DFT (r2SCAN) gives Pt2HfIn intermetallic (space group P63/mmc) an absorption cross section per unit volume of a small sphere in water from 400 to 700 nm of 11 μm²/μm³ and an absorption cross section per unit volume of a small sphere in water from 700 to 1350 nm of 7.4 μm²/μm³.